Simulation summary

| Compound | System | Method | Remark | Result |
|---|---|---|---|---|
| OH-terminated amorphous SiO2 (4.1 OH nm⁻²) | reaction O-H* + Si(nPr)(OMe)3 → O-Si(nPr)(OMe)2* + MeOH (Si(nPr)(OMe)3 = trimethoxy(propyl)silane), 1.45 nm² cell | r2SCAN+rVV10 | this method missed its lab check on barriers; one patch of a glass that a learned potential made; the slab has a lower form | activation barrier from the adsorbed state 1.37 eV; transition-state energy relative to the separated reactants -0.06 eV |
| Si(100)-(2×1), with one F on each dimer atom | etch step (*Si)SiF3 → *SiF + SiF2(g) (SiF2 leaving; once the site has reacted with 2 F2; Ge in place of one of the site's Si neighbours), 1.18 nm² cell | rev-vdW-DF2//r2SCAN+rVV10 | r2SCAN+rVV10 missed its lab check on barriers | energy barrier 2.02 eV; reverse barrier from an intermediate 0.07 eV; effective activation energy E_a,eff (largest uphill climb from any state to a later one, desorption included) 2.15 eV |